Formula  Symmetry  Case  Method  Remark  Isotropic ¹¹⁵In hyperfine coupling a [MHz]  Axial ¹¹⁵In hyperfine coupling b (A∥ = a + 2b) [MHz]
InGaZnO$_{4}$ (indium gallium zinc oxide)  P2/m  vacancy-Hf pair (VIn–HfIn), Ga and Zn ordered in rows, charge -1, spin 1/2, on the In site with 6 O at a mean 2.19 Å and the In site with 6 O at a mean 2.19 Å, about C1 symmetry, nucleus: In with 6 O at 2.10 to 2.26 Å, 2.23 Å from the atom with the most spin  DD-PBE0 on HSE06 geometries  the isotropic part lacks core polarization  -77.0  -2.13